Simulation summary

DFT-r2SCAN predicts that Pd13Si2 [P-1] has a bulk elastic modulus of 162 GPa.

DFT-r2SCAN predicts that Na15Mg4Al7Sn4O30 [C2] has a bulk elastic modulus of 127 GPa.

r2SCAN+D4 gives Y₄Rh₃O₄(OH)₂Se₂S₂ [P-3m1] a calculated band-gap energy of 0.00 eV.

r2SCAN+rVV10 gives Bi₂SF₄ [P-3m1] a cell volume per atom of 19.1 Å^3/atom.

DFT-r2SCAN gives K₃PO₄ [P2₁3] a density ρ of 2.69 g/cm³, a signed distance to the hull of all other phases (positive above) of 19 meV per atom and a cohesive energy of 4.54 eV atom⁻¹. When K3PO4 (Pnma) is measured, the density is 2.6 g/cm³ (298 K).

DFT-r2SCAN gives TaOsIr2 [P4/mmm] a shear modulus of 212 GPa and a modulus of elasticity of 530 GPa.

DFT-r2SCAN gives Ir₃Ge₂ (iridium germanide) [Cmcm] a density ρ of 16.09 g/cm³, a signed distance to the hull of all other phases (positive above) of 82 meV per atom, a cohesive energy of 6.01 eV atom⁻¹ and an electronic DOS g(EF) of 0.30 per eV per atom.

r2SCAN+D4 gives WTe₅S₄O₃₀ [P-1] a total magnetic moment per atom of 0.00 μB/atom.

DFT-r2SCAN gives Li7AlNb2O10 [P-1] a cell volume per atom of 8.9 Å^3/atom.

DFT-r2SCAN predicts that NaMoN₂ (sodium molybdenum nitride) [P6₃/mmc] has a cell volume per atom of 10.9 Å^3/atom.

DFT-r2SCAN gives Ti₂TaPtC₂Bi [P2/m] a formation energy from the elements of -0.75 eV atom⁻¹.

DFT-r2SCAN predicts that a (103) slab of AgMg₂AlS₄ (silver magnesium aluminum sulfide) [I-4] has an E_surf of 0.71 J/m^2.

r2SCAN+rVV10 gives the (0001) surface of Bi3SbTe6 [R-3m] an E_surf of 0.16 J/m^2.

r2SCAN+D4 predicts that YSiTe₃ [R-3] has a total magnetic moment per atom of 0.00 μB/atom.

DFT-r2SCAN predicts that GdScTeO6 [P321] has a shear modulus of 51 GPa and a modulus of elasticity of 137 GPa.

DFT-r2SCAN predicts that Rh₃InAl₂ intermetallic [P4/mmm] has a density ρ of 9.23 g/cm³, a signed distance to the hull of all other phases (positive above) of 12 meV per atom, a cohesive energy of 5.25 eV atom⁻¹ and an electronic DOS g(EF) of 0.28 per eV per atom.

r2SCAN+rVV10 predicts that a (4-3-11) slab of CrB₆O₁₂ [R-3] has an ionisation energy I at the semilocal level of 7.94 eV and an electron affinity (semilocal DFT) of 6.71 eV.

DFT-r2SCAN predicts that the (110) surface of Ga2SiSe [Pna21] has an IP of 4.78 eV.

r2SCANh gives CaCuP (calcium copper phosphide) [P6₃/mmc] a calculated Eg^dir of 1.51 eV, a density ρ of 4.06 g/cm³ and a signed distance to the hull of all other phases (positive above) of -142 meV per atom.

r2SCAN+rVV10 gives a (011) slab of Zn₃SbTe₂ [Cmc2₁] an E_surf of 0.41 J/m^2.

DFT-r2SCAN predicts that Sc₆Ti₂₀WC₂₆ (scandium titanium tungsten carbide) [Imm2] (remark: the magnetic order is undecided) has a highest magnetic moment on any atom of 0.03 μB, a magnetic polarization J of 0.02 T and a Fermi-level spin polarization magnitude of 1 %.

DFT-r2SCAN predicts that Sc4V7C9 [Cm] has a shear modulus of 135 GPa and a modulus of elasticity of 328 GPa.

DFT-r2SCAN predicts that Zr₃₂Au₁₄C₁₆PS [P2₁/m] has a density ρ of 9.14 g/cm³, a signed distance to the hull of all other phases (positive above) of 80 meV per atom, a cohesive energy of 6.42 eV atom⁻¹ and an electronic DOS g(EF) of 0.64 per eV per atom.

r2SCAN+rVV10 predicts that Bi₃In₃O₂F₁₄ [Pc] has a density ρ of 7.26 g/cm³, a signed distance to the hull of all other phases (positive above) of 59 meV per atom and a cohesive energy of 4.09 eV atom⁻¹.

DFT-r2SCAN predicts that TlSc₃Zr₂N₄ (thallium scandium zirconium nitride) [P6₃/mmc] has a cell volume per atom of 13.8 Å^3/atom.

DFT-HSE06 predicts that Ba₅Ta₄O₁₅ (barium tantalum oxide) [R-3m] has a total magnetic moment per atom of 0.00 μB/atom.

r2SCAN+rVV10 gives Cs2CaH4 [I4/mmm] a density ρ of 3.24 g/cm³, a signed distance to the hull of all other phases (positive above) of -3 meV per atom and a cohesive energy of 2.35 eV atom⁻¹.

r2SCAN+U, scaled to measurement gives Ca₂Mg₂ThGe₃O₁₂ [I4₁/acd] a Mn²⁺ emission energy (r2SCAN+U) of 1.74 eV.

DFT-r2SCAN predicts that In3SbTe2 [P-3m1] has a bulk elastic modulus of 50 GPa.

DFT-r2SCAN predicts that HfCu₆Zn₂Ga₄ intermetallic [Immm] has a shear modulus of 72 GPa and a modulus of elasticity of 183 GPa.

DFT-r2SCAN predicts that Sn₂Ta₂O₇ (tin tantalum oxide) [P2₁/c] has a total magnetic moment per atom of 0.00 μB/atom.

DFT-HSE06 gives Li₄CdZnIn₄Se₄S₆ [C2] a calculated Eg^dir of 2.82 eV.